freestanding (111)-oriented HfO2 thin film 8 cation layers thick, cut from the ferroelectric orthorhombic Pca2_1 phase, polar c axis, F⁻ adsorption on the positive face and F-for-O substitution on the negative face, 1 of each per 45 Å² surface cell / one-shot HSE06 on r2SCAN+rVV10 orbitals and geometries (remark: this method missed its lab check; the k-mesh can miss a band edge) / depth of the bulk valence band maximum below the vacuum level of the positive polar face: 8.79 eV / ionization energy (IE) from the bulk VBM at the face with negative polarization charge: 7.94 eV
t-Hf0.5Zr0.5O2 (110) slab in vacuum (P42/nmc, 8 cation layers), top and bottom each with 2 replacement(s) of one O by 2 F per 26 Å² cell, alternating atomic layers of Hf and Zr, (hkl) in the 3.6 × 3.6 × 5.2 Å setting / r2SCAN+rVV10 (remark: not checked against measurements; it may have no barrier to the lower form; only metastable; the k-mesh can miss a band edge) / ionization energy (IE) on the side with the higher vacuum energy: 8.01 eV / ionisation energy on the lower-vacuum-level side: 7.94 eV / electron affinity (EA) at the higher-vacuum-level face: 3.39 eV / χ (surface with lower E_vac): 3.31 eV / calculated band gap E_g (counting any surface states): 4.6 eV
freestanding (111)-oriented ZrO2 thin film 6 cation layers thick, cut from the ferroelectric orthorhombic Pca2_1 phase, bulk P ∥ c, 1×2 cell, 2 × [OH⁻(ads) on the +P face, H⁺(ads) on the −P face] per 92 Å² cell / r2SCAN+rVV10 (remark: the same calculation in HSE06 missed its lab check; sensitive to the arrangement of H; the k-mesh can miss a band edge) / depth of the bulk valence band maximum below the vacuum level of the positive polar face: 6.71 eV / ionization energy (IE) from the bulk VBM at the face with negative polarization charge: 6.45 eV